{"compound": "R-type WS2 homobilayer with AbA BcB stacking", "system": "sites lettered from the bottom, anions in capitals", "method": "optB86b-vdW", "remark": "not checked against measurements", "electrostatic potential offset between vacuum plateaus (top minus bottom) [mV]": -57.2, "rigid-layer shear mode frequency [1/cm]": 17.2, "LB mode frequency (rigid-layer approximation) [1/cm]": 29.1, "energy spacing between the highest and second-highest valence bands at K [meV]": 64, "V_top − V_bottom (mean electrostatic potential at each layer's atoms) [mV]": -56.3}